single Ag adatom on free-standing pristine monolayer 1H-MoS2 under 2% biaxial tensile strain / RPBE on r2SCAN+rVV10 geometries (remark: not checked against measurements) / barrier to pass through the sheet from its deepest site: 5.36 eV